Computed values

## calcite-type InBO3 (R-3c), (10-14) surface, against: CdTe
r²SCAN+rVV10 results
ionisation energy by the slab's functional: 7.67 eV
electron affinity by the slab's functional: 4.16 eV

## (01-18)-oriented RbNaLi4Sb2 surface (R-3m)
r²SCAN+rVV10 results
ionisation energy by the slab's functional: 3.06 eV
electron affinity by the slab's functional: 2.01 eV

## Sc2O2S (scandium oxysulfide) (P6_3/mmc), (10-10) surface
DFT-r2SCAN results
ionisation energy by the slab's functional: 6.04 eV
electron affinity by the slab's functional: 3.68 eV

## K3Ag3As2 (R-3m), (0001) surface
r²SCAN+rVV10 results
ionisation energy by the slab's functional: 2.63 eV
electron affinity by the slab's functional: 1.34 eV

## TlGaO2 (R32), (0001) surface
DFT-r2SCAN results
ionisation energy by the slab's functional: 5.62 eV
electron affinity by the slab's functional: 2.65 eV

## ThTeF2 (Pmmn), (011) surface
r²SCAN+rVV10 results
ionisation energy by the slab's functional: 5.05 eV
electron affinity by the slab's functional: 3.39 eV

## CdCl2 (C2/m), (201) surface, against: Si
r²SCAN+rVV10 results
ionisation energy by the slab's functional: 8.79 eV
electron affinity by the slab's functional: 5.14 eV

## (110)-oriented elpasolite cesium sodium bismuth chloride surface, against: GaAs
r²SCAN+rVV10 results
ionisation energy by the slab's functional: 7.01 eV
electron affinity by the slab's functional: 2.84 eV

## (11-20)-oriented ZnGa2ZrN4 surface (P3m1)
DFT-r2SCAN results
ionisation energy by the slab's functional: 5.12 eV
electron affinity by the slab's functional: 2.90 eV

## (0001)-oriented ThZnPN surface (R-3m)
r²SCAN+rVV10 results
ionisation energy by the slab's functional: 4.96 eV
electron affinity by the slab's functional: 3.63 eV

## (001)-oriented Rb2HgF4 surface (I4/mmm)
r²SCAN+rVV10 results
ionisation energy by the slab's functional: 5.63 eV
electron affinity by the slab's functional: 3.28 eV